{"compound": "tetragonal YCo9Si4", "space_group": "I4/mcm", "method": "r²SCAN", "volumetric mass density [g/cc]": 7.20, "formation energy with respect to competing phases [meV/atom]": 9, "E_coh per atom [eV per atom]": 5.07, "DOS(EF) [per eV per atom]": 0.33}
{"compound": "rhombohedral Li3CrF6", "space_group": "R3", "method": "r2SCAN+U", "volumetric mass density [g/cc]": 3.20, "formation energy with respect to competing phases [meV/atom]": -11}
{"compound": "tetragonal Rb4Tl4SrO5", "space_group": "I4/mmm", "method": "r2SCAN+rVV10", "volumetric mass density [g/cc]": 5.89, "formation energy with respect to competing phases [meV/atom]": 190, "E_coh per atom [eV per atom]": 3.26}
{"compound": "monoclinic CaYON", "space_group": "P21/c", "method": "PBE", "volumetric mass density [g/cc]": 4.50, "formation energy with respect to competing phases [meV/atom]": 72, "E_coh per atom [eV per atom]": 5.88}
{"compound": "TiOF", "space_group": "Pmmn", "method": "PBE", "volumetric mass density [g/cc]": 3.49, "formation energy with respect to competing phases [meV/atom]": 64, "E_coh per atom [eV per atom]": 6.21, "DOS(EF) [per eV per atom]": 0.50, "experimental value": "TiOF (rutile, P42/mnm): density = 4.22 g/cm³ (X-ray density, X-ray cell)"}
{"compound": "hexagonal ScMoOs2B2", "space_group": "P-62m", "method": "r²SCAN", "volumetric mass density [g/cc]": 12.43, "formation energy with respect to competing phases [meV/atom]": -56, "E_coh per atom [eV per atom]": 6.96, "DOS(EF) [per eV per atom]": 0.26}
{"compound": "cubic PaNi", "space_group": "Fd-3m", "method": "r²SCAN", "volumetric mass density [g/cc]": 14.24, "formation energy with respect to competing phases [meV/atom]": 174, "E_coh per atom [eV per atom]": 5.66, "DOS(EF) [per eV per atom]": 1.55}
{"compound": "LaTmO3", "space_group": "Pnma", "method": "PBE", "volumetric mass density [g/cc]": 7.88, "formation energy with respect to competing phases [meV/atom]": 20}
{"compound": "Cs2HgCrS4", "space_group": "I-4", "method": "PBE", "volumetric mass density [g/cc]": 4.25, "formation energy with respect to competing phases [meV/atom]": 70, "E_coh per atom [eV per atom]": 2.99}
{"compound": "triclinic Cu3Ti3I14", "space_group": "P1", "method": "r2SCAN+rVV10", "volumetric mass density [g/cc]": 5.01, "formation energy with respect to competing phases [meV/atom]": 42, "E_coh per atom [eV per atom]": 3.00}
{"compound": "cubic NaCaAl4", "space_group": "F-43m", "method": "PBE", "volumetric mass density [g/cc]": 2.24, "formation energy with respect to competing phases [meV/atom]": 32, "E_coh per atom [eV per atom]": 2.92, "DOS(EF) [per eV per atom]": 0.63}
{"compound": "monoclinic Mn5O6", "space_group": "C2", "method": "r2SCAN+U", "volumetric mass density [g/cc]": 4.92, "formation energy with respect to competing phases [meV/atom]": 74}
{"compound": "tetragonal RbSrSb", "space_group": "P4/nmm", "method": "r²SCAN", "volumetric mass density [g/cc]": 3.54, "E_coh per atom [eV per atom]": 2.66}
{"compound": "orthorhombic YSiF", "space_group": "Cmcm", "method": "r²SCAN", "volumetric mass density [g/cc]": 4.55, "formation energy with respect to competing phases [meV/atom]": 86, "E_coh per atom [eV per atom]": 5.55, "DOS(EF) [per eV per atom]": 0.15}
{"compound": "cubic NiCoO2", "space_group": "Fd-3m", "method": "PBE+U", "volumetric mass density [g/cc]": 6.34}
{"compound": "rhombohedral LaEuY3N5", "space_group": "R3m", "method": "r²SCAN", "volumetric mass density [g/cc]": 6.65, "formation energy with respect to competing phases [meV/atom]": 34, "E_coh per atom [eV per atom]": 5.91, "DOS(EF) [per eV per atom]": 0.31}
{"compound": "tetragonal Sr9Ca4", "space_group": "I4/m", "system": "NM calculation", "method": "PBE", "volumetric mass density [g/cc]": 2.42, "E_coh per atom [eV per atom]": 1.68, "DOS(EF) [per eV per atom]": 1.36}
{"compound": "ScTi4Si3", "space_group": "Cmcm", "method": "PBE", "volumetric mass density [g/cc]": 4.11, "formation energy with respect to competing phases [meV/atom]": 5, "E_coh per atom [eV per atom]": 5.63, "DOS(EF) [per eV per atom]": 0.60}
{"compound": "monoclinic Ag4Cl5F3", "space_group": "Pm", "method": "PBEsol", "volumetric mass density [g/cc]": 4.59, "DOS(EF) [per eV per atom]": 0.98}
{"compound": "orthorhombic Co3F8", "space_group": "Cmmm", "method": "r²SCAN", "volumetric mass density [g/cc]": 4.16, "formation energy with respect to competing phases [meV/atom]": 15, "E_coh per atom [eV per atom]": 4.09, "DOS(EF) [per eV per atom]": 0.76}
{"compound": "orthorhombic LiMnCrO4", "space_group": "Pmc21", "method": "r2SCAN+U", "volumetric mass density [g/cc]": 4.46, "formation energy with respect to competing phases [meV/atom]": 65}
{"compound": "tetragonal LuThBi", "space_group": "P4/nmm", "method": "r2SCAN+rVV10", "volumetric mass density [g/cc]": 11.54, "E_coh per atom [eV per atom]": 5.03, "DOS(EF) [per eV per atom]": 0.701}
{"compound": "monoclinic Rb2LuInBr6", "space_group": "P21/c", "method": "r2SCAN+rVV10", "volumetric mass density [g/cc]": 4.36, "formation energy with respect to competing phases [meV/atom]": 18, "E_coh per atom [eV per atom]": 3.57}
{"compound": "hexagonal ThCo2Ni3", "space_group": "P6/mmm", "method": "r²SCAN", "volumetric mass density [g/cc]": 10.59, "formation energy with respect to competing phases [meV/atom]": 83, "E_coh per atom [eV per atom]": 5.06, "DOS(EF) [per eV per atom]": 0.78}